{"formula": "gaseous TeMe(OtBu)", "case": "name: (tert-butoxo)(methyl)tellurium", "xc": "binary-encounter-Bethe (BEB) theory on Hartree-Fock orbitals with an ωB97M-V threshold", "remark": "not checked against measurements", "total electron impact ionisation cross-section at 50 eV [Å²]": 18.7, "total electron impact ionisation cross-section at 70 eV [Å²]": 19.7, "total electron impact ionisation cross-section at 100 eV [Å²]": 19.0, "total electron impact ionisation cross-section at 200 eV [Å²]": 14.9, "total electron impact ionisation cross-section at 500 eV [Å²]": 8.69, "total electron impact ionisation cross-section at 1000 eV [Å²]": 5.25}
{"formula": "gaseous Si(NsBu2)", "case": "name: (di-sec-butylamido)silicon", "xc": "binary-encounter-Bethe (BEB) theory on G0W0 levels//ωB97X-D3(BJ)", "remark": "not checked against measurements", "total electron impact ionisation cross-section at 50 eV [Å²]": 28.8, "total electron impact ionisation cross-section at 70 eV [Å²]": 29.9, "total electron impact ionisation cross-section at 100 eV [Å²]": 28.6, "total electron impact ionisation cross-section at 200 eV [Å²]": 22.2, "total electron impact ionisation cross-section at 500 eV [Å²]": 12.8, "total electron impact ionisation cross-section at 1000 eV [Å²]": 7.69}
{"formula": "gaseous Co(CO)2(NO)(NMe3)", "case": "name: dicarbonyl(nitrosyl)(trimethylamine)cobalt", "xc": "binary-encounter-Bethe (BEB) theory on Hartree-Fock orbitals with an ωB97M-V threshold", "remark": "not checked against measurements; its ionization threshold is unsure; spin-contaminated", "total electron impact ionisation cross-section at 50 eV [Å²]": 17.5, "total electron impact ionisation cross-section at 70 eV [Å²]": 19.7, "total electron impact ionisation cross-section at 100 eV [Å²]": 20.2, "total electron impact ionisation cross-section at 200 eV [Å²]": 17.4, "total electron impact ionisation cross-section at 500 eV [Å²]": 11.0, "total electron impact ionisation cross-section at 1000 eV [Å²]": 6.90}
{"formula": "gaseous ReO(NMe2)", "case": "name: (dimethylamido)oxorhenium", "xc": "binary-encounter-Bethe (BEB) theory on G0W0 levels//ωB97X-D3(BJ)", "remark": "not checked against measurements", "total electron impact ionisation cross-section at 50 eV [Å²]": 15.3, "total electron impact ionisation cross-section at 70 eV [Å²]": 16.1, "total electron impact ionisation cross-section at 100 eV [Å²]": 15.7, "total electron impact ionisation cross-section at 200 eV [Å²]": 12.5, "total electron impact ionisation cross-section at 500 eV [Å²]": 7.42, "total electron impact ionisation cross-section at 1000 eV [Å²]": 4.52}
{"formula": "gaseous Cr(CO)4", "case": "name: tetracarbonylchromium", "xc": "binary-encounter-Bethe (BEB) theory on G0W0 levels//ωB97X-D3(BJ)", "remark": "not checked against measurements", "total electron impact ionisation cross-section at 50 eV [Å²]": 14.7, "total electron impact ionisation cross-section at 70 eV [Å²]": 16.4, "total electron impact ionisation cross-section at 100 eV [Å²]": 16.8, "total electron impact ionisation cross-section at 200 eV [Å²]": 14.4, "total electron impact ionisation cross-section at 500 eV [Å²]": 9.11, "total electron impact ionisation cross-section at 1000 eV [Å²]": 5.69}
{"formula": "gaseous Mo(MeCp)2", "case": "name: bis(methylcyclopentadienyl)molybdenum", "xc": "binary-encounter-Bethe (BEB) theory on G0W0 levels//ωB97X-D3(BJ)", "remark": "not checked against measurements", "total electron impact ionisation cross-section at 50 eV [Å²]": 37.3, "total electron impact ionisation cross-section at 70 eV [Å²]": 38.6, "total electron impact ionisation cross-section at 100 eV [Å²]": 36.9, "total electron impact ionisation cross-section at 200 eV [Å²]": 28.7, "total electron impact ionisation cross-section at 500 eV [Å²]": 16.6, "total electron impact ionisation cross-section at 1000 eV [Å²]": 10.0}
{"formula": "gaseous CoCp(thf)", "case": "name: (cyclopentadienyl)(tetrahydrofuran)cobalt", "xc": "binary-encounter-Bethe (BEB) theory on G0W0 levels//ωB97X-D3(BJ)", "remark": "not checked against measurements", "total electron impact ionisation cross-section at 50 eV [Å²]": 29.0, "total electron impact ionisation cross-section at 70 eV [Å²]": 30.9, "total electron impact ionisation cross-section at 100 eV [Å²]": 30.6, "total electron impact ionisation cross-section at 200 eV [Å²]": 25.2, "total electron impact ionisation cross-section at 500 eV [Å²]": 15.4, "total electron impact ionisation cross-section at 1000 eV [Å²]": 9.53}
{"formula": "gaseous V(OH)2", "case": "name: dihydroxovanadium", "xc": "binary-encounter-Bethe (BEB) theory on G0W0 levels//ωB97X-D3(BJ)", "remark": "not checked against measurements", "total electron impact ionisation cross-section at 50 eV [Å²]": 7.79, "total electron impact ionisation cross-section at 70 eV [Å²]": 8.49, "total electron impact ionisation cross-section at 100 eV [Å²]": 8.60, "total electron impact ionisation cross-section at 200 eV [Å²]": 7.34, "total electron impact ionisation cross-section at 500 eV [Å²]": 4.61, "total electron impact ionisation cross-section at 1000 eV [Å²]": 2.87}
{"formula": "gaseous Co(vtms)(CO)2(NO)", "case": "name: dicarbonyl(nitrosyl)(vinyltrimethylsilane)cobalt", "xc": "binary-encounter-Bethe (BEB) theory on Hartree-Fock orbitals with an ωB97M-V threshold", "remark": "not checked against measurements; its ionization threshold is unsure; spin-contaminated", "total electron impact ionisation cross-section at 50 eV [Å²]": 22.7, "total electron impact ionisation cross-section at 70 eV [Å²]": 25.1, "total electron impact ionisation cross-section at 100 eV [Å²]": 25.3, "total electron impact ionisation cross-section at 200 eV [Å²]": 21.3, "total electron impact ionisation cross-section at 500 eV [Å²]": 13.2, "total electron impact ionisation cross-section at 1000 eV [Å²]": 8.16}
{"formula": "gaseous Ir(PF3)4", "case": "name: tetrakis(trifluorophosphine)iridium", "xc": "binary-encounter-Bethe (BEB) theory on G0W0 levels//ωB97X-D3(BJ)", "remark": "not checked against measurements", "total electron impact ionisation cross-section at 50 eV [Å²]": 24.3, "total electron impact ionisation cross-section at 70 eV [Å²]": 28.0, "total electron impact ionisation cross-section at 100 eV [Å²]": 29.3, "total electron impact ionisation cross-section at 200 eV [Å²]": 26.1, "total electron impact ionisation cross-section at 500 eV [Å²]": 16.9, "total electron impact ionisation cross-section at 1000 eV [Å²]": 10.7}
{"formula": "gaseous Ge(dmamp)", "case": "name: (1-dimethylamino-2-methyl-2-propoxo)germanium", "xc": "binary-encounter-Bethe (BEB) theory on G0W0 levels//ωB97X-D3(BJ)", "remark": "not checked against measurements", "total electron impact ionisation cross-section at 50 eV [Å²]": 24.6, "total electron impact ionisation cross-section at 70 eV [Å²]": 25.7, "total electron impact ionisation cross-section at 100 eV [Å²]": 24.8, "total electron impact ionisation cross-section at 200 eV [Å²]": 19.4, "total electron impact ionisation cross-section at 500 eV [Å²]": 11.3, "total electron impact ionisation cross-section at 1000 eV [Å²]": 6.82}
{"formula": "gaseous WCp2H", "case": "name: bis(cyclopentadienyl)hydridotungsten", "xc": "binary-encounter-Bethe (BEB) theory on G0W0 levels//ωB97X-D3(BJ)", "remark": "not checked against measurements", "total electron impact ionisation cross-section at 50 eV [Å²]": 31.9, "total electron impact ionisation cross-section at 70 eV [Å²]": 32.8, "total electron impact ionisation cross-section at 100 eV [Å²]": 31.3, "total electron impact ionisation cross-section at 200 eV [Å²]": 24.2, "total electron impact ionisation cross-section at 500 eV [Å²]": 14.0, "total electron impact ionisation cross-section at 1000 eV [Å²]": 8.41}
{"formula": "gaseous Ru(NH2)3", "case": "name: triamidoruthenium", "xc": "binary-encounter-Bethe (BEB) theory on G0W0 levels//ωB97X-D3(BJ)", "remark": "not checked against measurements", "total electron impact ionisation cross-section at 50 eV [Å²]": 15.7, "total electron impact ionisation cross-section at 70 eV [Å²]": 16.5, "total electron impact ionisation cross-section at 100 eV [Å²]": 16.0, "total electron impact ionisation cross-section at 200 eV [Å²]": 12.8, "total electron impact ionisation cross-section at 500 eV [Å²]": 7.62, "total electron impact ionisation cross-section at 1000 eV [Å²]": 4.64}
{"formula": "gaseous Fe(C6H6)(C4H6)", "case": "name: (benzene)(butadiene)iron", "xc": "binary-encounter-Bethe (BEB) theory on Hartree-Fock orbitals with an ωB97M-V threshold", "remark": "not checked against measurements; its ionization threshold is unsure", "total electron impact ionisation cross-section at 50 eV [Å²]": 25.6, "total electron impact ionisation cross-section at 70 eV [Å²]": 27.3, "total electron impact ionisation cross-section at 100 eV [Å²]": 26.9, "total electron impact ionisation cross-section at 200 eV [Å²]": 22.0, "total electron impact ionisation cross-section at 500 eV [Å²]": 13.3, "total electron impact ionisation cross-section at 1000 eV [Å²]": 8.14}
{"formula": "gaseous SnMe3", "case": "name: trimethyltin", "xc": "binary-encounter-Bethe (BEB) theory on G0W0 levels//ωB97X-D3(BJ)", "remark": "not checked against measurements", "total electron impact ionisation cross-section at 50 eV [Å²]": 14.4, "total electron impact ionisation cross-section at 70 eV [Å²]": 14.6, "total electron impact ionisation cross-section at 100 eV [Å²]": 13.7, "total electron impact ionisation cross-section at 200 eV [Å²]": 10.4, "total electron impact ionisation cross-section at 500 eV [Å²]": 5.86, "total electron impact ionisation cross-section at 1000 eV [Å²]": 3.50}
{"formula": "gaseous Nb(NtBu)H", "case": "name: (tert-butylimido)hydridoniobium", "xc": "binary-encounter-Bethe (BEB) theory on G0W0 levels//ωB97X-D3(BJ)", "remark": "not checked against measurements", "total electron impact ionisation cross-section at 50 eV [Å²]": 20.9, "total electron impact ionisation cross-section at 70 eV [Å²]": 21.6, "total electron impact ionisation cross-section at 100 eV [Å²]": 20.6, "total electron impact ionisation cross-section at 200 eV [Å²]": 16.0, "total electron impact ionisation cross-section at 500 eV [Å²]": 9.24, "total electron impact ionisation cross-section at 1000 eV [Å²]": 5.57}
{"formula": "gaseous TaF(OH)", "case": "name: fluoro(hydroxo)tantalum", "xc": "binary-encounter-Bethe (BEB) theory on G0W0 levels//ωB97X-D3(BJ)", "remark": "not checked against measurements; a ground state's spin is unsure", "total electron impact ionisation cross-section at 50 eV [Å²]": 8.57, "total electron impact ionisation cross-section at 70 eV [Å²]": 9.05, "total electron impact ionisation cross-section at 100 eV [Å²]": 8.91, "total electron impact ionisation cross-section at 200 eV [Å²]": 7.32, "total electron impact ionisation cross-section at 500 eV [Å²]": 4.47, "total electron impact ionisation cross-section at 1000 eV [Å²]": 2.75}
{"formula": "gaseous Cu(acac)(OH2)", "case": "name: (acetylacetonato)(aqua)copper", "xc": "binary-encounter-Bethe (BEB) theory on G0W0 levels//ωB97X-D3(BJ)", "remark": "not checked against measurements", "total electron impact ionisation cross-section at 50 eV [Å²]": 20.8, "total electron impact ionisation cross-section at 70 eV [Å²]": 22.7, "total electron impact ionisation cross-section at 100 eV [Å²]": 23.0, "total electron impact ionisation cross-section at 200 eV [Å²]": 19.7, "total electron impact ionisation cross-section at 500 eV [Å²]": 12.5, "total electron impact ionisation cross-section at 1000 eV [Å²]": 7.90}
{"formula": "gaseous Mo(C2H4)(CO)2", "case": "name: dicarbonyl(ethylene)molybdenum", "xc": "binary-encounter-Bethe (BEB) theory on G0W0 levels//ωB97X-D3(BJ)", "remark": "not checked against measurements", "total electron impact ionisation cross-section at 50 eV [Å²]": 18.5, "total electron impact ionisation cross-section at 70 eV [Å²]": 19.5, "total electron impact ionisation cross-section at 100 eV [Å²]": 19.0, "total electron impact ionisation cross-section at 200 eV [Å²]": 15.2, "total electron impact ionisation cross-section at 500 eV [Å²]": 9.06, "total electron impact ionisation cross-section at 1000 eV [Å²]": 5.52}
{"formula": "gaseous Se(tBu)2", "case": "name: bis(tert-butyl)selenium", "xc": "binary-encounter-Bethe (BEB) theory on G0W0 levels//ωB97X-D3(BJ)", "remark": "not checked against measurements", "total electron impact ionisation cross-section at 50 eV [Å²]": 27.6, "total electron impact ionisation cross-section at 70 eV [Å²]": 28.7, "total electron impact ionisation cross-section at 100 eV [Å²]": 27.4, "total electron impact ionisation cross-section at 200 eV [Å²]": 21.2, "total electron impact ionisation cross-section at 500 eV [Å²]": 12.2, "total electron impact ionisation cross-section at 1000 eV [Å²]": 7.31}
{"formula": "gaseous Sc(allyl)3", "case": "name: tris(allyl)scandium", "xc": "binary-encounter-Bethe (BEB) theory on G0W0 levels//ωB97X-D3(BJ)", "remark": "not checked against measurements", "total electron impact ionisation cross-section at 50 eV [Å²]": 28.3, "total electron impact ionisation cross-section at 70 eV [Å²]": 29.5, "total electron impact ionisation cross-section at 100 eV [Å²]": 28.3, "total electron impact ionisation cross-section at 200 eV [Å²]": 22.0, "total electron impact ionisation cross-section at 500 eV [Å²]": 12.8, "total electron impact ionisation cross-section at 1000 eV [Å²]": 7.70}